gaseous HBr, name: hydrogen bromide / B2GP-PLYP-D3(BJ)//ωB97X-D3(BJ) (remark: not checked against measurements; the ion is at best metastable) / EA_ad (anion is a loosely bound fragment complex): -0.18 eV / anion VDE (anion is a weakly bound complex of fragments): 2.53 eV
gaseous ClO2, name: chlorine dioxide / PBE0-D3(BJ)//ωB97X-D3(BJ) (remark: this method's mean absolute error is over its lab check's limit) / adiabatic electron affinity (AEA): 1.94 eV
gaseous SnH3Et, name: ethyltrihydridotin / ωB97M-V//ωB97X-D3(BJ) (remark: not checked against measurements; the ion is at best metastable) / adiabatic electron affinity (AEA): -0.60 eV / vertical detachment energy of the anion: 0.88 eV
gaseous ZnMe(SMe), name: (methanethiolato)(methyl)zinc / CCSD(T)//ωB97X-D3(BJ) (remark: not checked against measurements; the ion is at best metastable) / adiabatic electron affinity (AEA): -0.01 eV / vertical detachment energy of the anion: 0.95 eV
gaseous ScH(OMe), name: hydrido(methoxo)scandium / ωB97M-V//ωB97X-D3(BJ) (remark: not checked against measurements) / adiabatic electron affinity (AEA): 0.62 eV
gaseous TiCl3(PH3), name: trichloro(phosphine)titanium / ωB97M-V//ωB97X-D3(BJ) (remark: not checked against measurements) / adiabatic electron affinity (AEA): 2.01 eV
gaseous RhCp(chd), name: (1,3-cyclohexadiene)(cyclopentadienyl)rhodium / B2GP-PLYP-D3(BJ)//ωB97X-D3(BJ) (remark: not checked against measurements; the ion is at best metastable) / adiabatic electron affinity including structural rearrangement of the anion: -0.56 eV / vertical detachment energy of the isomerized anion: 1.46 eV
gaseous SbCl(SH), name: chloro(sulfanyl)antimony / ωB97M-V//ωB97X-D3(BJ) (remark: not checked against measurements) / adiabatic electron affinity (AEA): 1.91 eV
gaseous ZnH(OiPr), name: hydrido(isopropoxo)zinc / PBE0-D3(BJ)//ωB97X-D3(BJ) (remark: not checked against measurements; the ion is at best metastable) / adiabatic electron affinity (AEA): 0.01 eV / vertical detachment energy of the anion: 0.92 eV
gaseous ZrI2, name: zirconium diiodide / ωB97M-V//ωB97X-D3(BJ) (remark: not checked against measurements; a ground state's spin is unsure) / adiabatic electron affinity (AEA): 1.75 eV
gaseous NiCl(PH3), name: chloro(phosphine)nickel / ωB97M-V//ωB97X-D3(BJ) (remark: not checked against measurements) / adiabatic electron affinity (AEA): 0.90 eV
gaseous SiH2Et, name: ethyldihydridosilicon / r2SCAN-D4//ωB97X-D3(BJ) (remark: this method's mean absolute error is over its lab check's limit) / adiabatic electron affinity (AEA): 1.07 eV